Mg4TeSe3 (#215) by DFT-PBEsol -> CBM effective mass 0.21 m0